Calculated properties

rev-vdW-DF2 run on atomic H adsorbed on Ir(111) precovered with 5.0 CH3C per nm², 1.61 nm² cell finished: q_Bader(ads) = -0.10 e, work-function difference between the surface with and without the adsorbate = 0.01 eV, highest adsorbate normal-mode frequency (harmonic approximation) = 2087 cm⁻¹
rev-vdW-DF2 run on atomic H adsorbed on Mo(321) precovered with 2.4 (Cp) per nm², 1.67 nm² cell (remark: the layer has a lower arrangement that the search missed) finished: q_Bader(ads) = -0.46 e, work-function difference between the surface with and without the adsorbate = 0.00 eV, highest adsorbate normal-mode frequency (harmonic approximation) = 1164 cm⁻¹